| Compound | System | Theory | Remark | Result |
|---|---|---|---|---|
| low-density a-InGaZnO4 (ρ = 5.24 g/cm³) | Zn atom (bonded to 4 O; 3.65 Å from the defect) at interstitial H (charge -1; as H on metal; nearest metals Zn at 1.7 Å, Zn at 1.8 Å, Ga at 3.3 Å, In at 3.5 Å and In at 3.6 Å) | LAK on r²SCAN geometries | such values missed their lab check; a learned potential made the glass; usually not the lowest form at this charge; includes a lasting rearrangement of the glass | QCC C_Q for Zn-67 29.8 MHz |
| amorphous SiO2 with a surface OH density of 4.1 nm⁻² | etch step (*O)3SiF + CF2(g) → (*O)2SiF-CF2-*O (CF2 inserting into the Si-O back bond), at a site with one Si that starts bonded to F at 1.56, O at 1.61, O at 1.62 and O at 1.63 Å, whose 1.61 Å bond breaks, 1.45 nm² cell | rev-vdW-DF2//r²SCAN+rVV10 | not checked against measurements; one patch of a glass that a learned potential made; one site of one small amorphous model; the surface is metastable, as it has a lower form | pre-reaction adsorption energy (negative = favorable) -0.38 eV; ΔE (separated reactants → product) -0.70 eV; reaction energy E_rxn of product formation at the best site located, referenced to infinitely separated reactants -1.78 eV |